Computed values

compound & space group & functional & remark & maximum zone-center phonon frequency (no LO-TO splitting) [cm-1] \\
\hline
tetragonal Sr$_2$BiBr$_2$ & #139 & HSE06 hybrid DFT & without LO-TO splitting & 169 \\
trigonal Cd$_3$MgS$_3$Se & #156 & r2SCAN meta-GGA & without LO-TO splitting & 356 \\